Computed values

crystal & case & method & remark & (0/-1) charge transition level above the VBM of monoclinic ZrO₂ [eV] & E_CBM(monoclinic ZrO₂) − ε(0/-1) [eV] & (0/-1) charge transition level above the VBM of amorphous SiO₂ [eV] & separation between the amorphous SiO₂ conduction-band edge and the 0/-1 trap level, EC − Et [eV] & (-1/-2) charge transition level above the VBM of monoclinic ZrO₂ [eV] & E_CBM(monoclinic ZrO₂) − ε(-1/-2) [eV] \\
\hline
O vacancy near the interface of monoclinic ZrO₂(001) on amorphous SiO₂ & interface 2, 1.8 Å deep in monoclinic ZrO₂, 3 bonds to Zr & hybrid DFT (HSE06) & one site in one model; one charge is only metastable; this method missed its lab check & 5.22 & -0.01 & 5.84 & 1.63 & 5.32 & -0.11 \\